C₈H₁₁ClOPtS (No. 2) by r²SCAN+rVV10 → 5d-projected electron count per Pt site in the occupied bands 8.7, centroid of the occupied Pt 5d PDOS (E_VBM = 0) -1.74 eV, 1s-projected electron count per H site in the occupied bands 0.7, centroid of the occupied H 1s PDOS (E_VBM = 0) -5.46 eV, 2p-projected electron count per C site in the occupied bands 3.0, centroid of the occupied C 2p PDOS (E_VBM = 0) -4.35 eV
C₆H₆O₇ (No. 19) by r²SCAN+rVV10 shifted to the HSE06 gap → direct absorption onset at α = 1 μm⁻¹ 6.39 eV, computed absorption onset relative to the band gap 0.13 eV, direct absorption onset at α = 10 μm⁻¹ 6.88 eV, absorption coefficient at 589 nm from direct transitions 0.00 per μm, ideal solar cell efficiency η (thickness L = 0.5 μm, direct absorption) 0.0 %
NiPd3Ge2 (Ibam) by r²SCAN → mean Bader charge on nickel atoms -0.04 e, mean Bader charge on palladium atoms -0.22 e, mean Bader charge on germanium atoms 0.35 e
HfPdIn (No. 189) by r²SCAN → 5p-projected electron count per In site in the occupied bands 2.4, barycentre of the filled part of the In 5p band referenced to the Fermi energy -3.15 eV
K₃Zn₂PdF₉ (No. 164) by HSE06 → computed band-gap energy 3.70 eV
La₅CrPb₃ (No. 189) by r²SCAN → 5d-projected electron count per La site in the occupied bands 2.1, barycentre of the filled part of the La 5d band referenced to the Fermi energy -1.49 eV, 4f-projected electron count per La site in the occupied bands 0.1, barycentre of the filled part of the La 4f band referenced to the Fermi energy -1.12 eV, 3d-projected electron count per Cr site in the occupied bands 4.8, barycentre of the filled part of the Cr 3d band referenced to the Fermi energy -1.95 eV
P₂H₄I₃ (No. 15) by r²SCAN+rVV10 → shortest P–H bond length 1.42 angstrom, shortest P–I bond length 2.59 angstrom
BaAgZnSn₂ (No. 119) by r²SCAN → D(EF) with spin-orbit interaction 0.31 per eV per atom
Nb4FeSi3 (I4/mcm) by r²SCAN → Vzz(Nb) 3.15 ×10²¹ V/m², electric field gradient asymmetry η at the niobium nucleus 0.26, Nb quadrupolar coupling constant CQ (absolute value) 24.4 MHz, highest nuclear quadrupole resonance frequency of niobium 4.04 MHz, Vzz(Fe) -4.17 ×10²¹ V/m², electric field gradient asymmetry η at the iron nucleus 0.00
Ti₂Pd₃Cu₂ (No. 12) by r²SCAN → Cu quadrupolar coupling constant CQ (absolute value) 10.7 MHz, highest nuclear quadrupole resonance frequency of copper 5.85 MHz
Ag₅Bi₂O₆ (No. 162) by r²SCAN → K0 101 GPa
YSc₃(BO₃)₄ (No. 2) by r²SCAN → r²SCAN bandgap excluding SOC 4.78 eV
Cu5AuGe (Cmmm) by r²SCAN → cell volume per atom 14.0 Å3/atom
MnFe₅Ni₆ (No. 65) by r²SCAN → D(EF) 0.68 per eV per atom
TlVCl4 (I41/amd) by r²SCAN+U+rVV10 → hole eff. mass (ab plane) 5.9 m0, mh* along c 0.97 m0
C₁₃H₁₇Cl₂N₅O₂Pt (No. 2) by r²SCAN+rVV10 → 2p-projected electron count per N site in the occupied bands 3.3, centroid of the occupied N 2p PDOS (E_VBM = 0) -6.78 eV, 1s-projected electron count per H site in the occupied bands 0.6, centroid of the occupied H 1s PDOS (E_VBM = 0) -6.56 eV, 3p-projected electron count per Cl site in the occupied bands 5.6, centroid of the occupied Cl 3p PDOS (E_VBM = 0) -2.11 eV
L10 FeNi (P4/mmm) by r²SCAN → K0 196 GPa
Nb₁₄FePt (No. 123) by r²SCAN → resistivity × MFP, worst axis 9.04 ×10⁻¹⁶ Ω m², transport spin polarisation -14 %
Mg2NiGe (P63/mmc) by r²SCAN → Ni quadrupolar coupling constant CQ (absolute value) 16.3 MHz, highest nuclear quadrupole resonance frequency of nickel 8.15 MHz, Vzz(Ge) 15.9 ×10²¹ V/m², electric field gradient asymmetry η at the germanium nucleus 0.00, Ge quadrupolar coupling constant CQ (absolute value) 75.3 MHz, highest nuclear quadrupole resonance frequency of germanium 12.6 MHz
BaYPt10 (Pmmm) by r²SCAN → unscreened Drude ħω_p 4.71 eV, lowest unscreened intraband plasma energy over electric-field directions 4.05 eV, energy of the lowest plasmon mode 22.79 eV, plasmonic FOM (−Re ε/Im ε) at 633 nm 0.39, solar absorptivity of the opaque material 34 %, luminous transmittance T_lum for a 10 nm thin film 21 %
Ti₄ZnC₂Bi (No. 187) by r²SCAN → shortest Ti–C bond length 2.13 angstrom, shortest Ti–Zn bond length 2.86 angstrom, shortest Ti–Bi bond length 3.02 angstrom
CuNiCo₄S₈ (No. 216) by r²SCAN (remark: metallic, and in good metals electrons carry most of the heat) → Pugh ratio (K/G) 2.26, longitudinal wave speed cL 5.93 km s⁻¹, vt 3.13 km s⁻¹, average sound velocity 3.50 km s⁻¹, Debye temperature θD 424 K, lower limit of lattice thermal conductivity 1.1 W/m·K
Rb₂Pu₂ZrTe₆ (No. 12) by r²SCAN+rVV10 shifted to the HSE06 gap → refractive index n for 589 nm light polarised almost normal to the a–b plane 2.59, n(589 nm) at 8° from the a axis 3.61, refractive index at 589 nm nearly normal to the ac plane 3.74
Hf₄TlInC₂ (No. 187) by r²SCAN → average volume of hafnium atoms by Bader partitioning 14.2 Å3, average volume of thallium atoms by Bader partitioning 28.4 Å3, average volume of indium atoms by Bader partitioning 27.7 Å3, average volume of carbon atoms by Bader partitioning 14.3 Å3
HfIrPtCu (No. 47) by r²SCAN → 3d-projected electron count per Cu site in the occupied bands 9.7, barycentre of the filled part of the Cu 3d band referenced to the Fermi energy -3.47 eV
Mn₂V₃Sb(PO₄)₆ (No. 1) by r²SCAN+U → energy above the convex hull 15 meV/atom, ρ 3.53 g/cc, formation energy per atom including spin-orbit coupling -2.419 eV/atom
Rb₂Zn₃PuF₁₂ (No. 166) by r²SCAN shifted to the HSE06 gap → direct absorption onset at α = 1 μm⁻¹ 3.95 eV, computed absorption onset relative to the band gap 0.59 eV, direct absorption onset at α = 10 μm⁻¹ 6.39 eV, absorption coefficient at 589 nm from direct transitions 0.00 per μm, ideal solar cell efficiency η (thickness L = 0.5 μm, direct absorption) 0.2 %
Y₂Cu₂SnGe (No. 156) by r²SCAN → absorptive part of the interband relative permittivity at 3 eV 11, absorptive part of the interband relative permittivity at 5 eV 10
SrMgPaN3 (P21/m) by r²SCAN → mh* along b 0.91 m0, mh* along c 3.8 m0, effective mass of holes normal to the (100) plane 14 m0
Hf₆IrSn (No. 148) by r²SCAN → absorptive part of the interband relative permittivity at 3 eV 14, absorptive part of the interband relative permittivity at 5 eV 10
CaPdGa₂Al (No. 44) by r²SCAN → hyperbolic spectral bandwidth Δ(ħω) 0.00 eV, average imaginary part of the interband relative permittivity (800–2500 nm) 26
Li₄CrTaO₆ (No. 5) by r²SCAN+U → energy above the convex hull 11 meV/atom, ρ 5.45 g/cc, formation energy per atom including spin-orbit coupling -2.648 eV/atom